Calculated properties

YSc₂Mg₉ (R3̄m)
functional: r²SCAN
m(Sc): 0.36 Bohr magnetons